First-principles data

## Ba3GeSe4 (space group P4/mmm)
SCAN results
remark: doubtful: it includes the strain energy of another functional's geometry
energy of formation: -1.7 eV/atom